- first intermediate in the aqueous cleavage of the Si-O bond of Si(OSi(OH)3)2(OH)-OSi(OH)3 (a cluster model of SiO2) by OH⁻, 3 further explicit waters, etchant at 1 mol/L, associative path; at this point: adduct: ωB97M-V/SMD//B3LYP-D4 Si-O Wiberg bond order (bond to the leaving group) 0.67, IAO partial charge of the central Si 1.89 e, partial charge on the leaving oxygen from intrinsic atomic orbital analysis -1.02 e
- the intermediate in the aqueous cleavage of the Si-O bond of Si(OSiH3)3-OH (a cluster model of SiO2) by H2SO4, 3 further explicit waters, etchant at 1 mol/L, its parts already together, associative path; at this point: adduct: ωB97M-V/SMD//B3LYP-D4 Si-O Wiberg bond order (bond to the leaving group) 0.32, IAO partial charge of the central Si 1.88 e, partial charge on the leaving oxygen from intrinsic atomic orbital analysis -0.69 e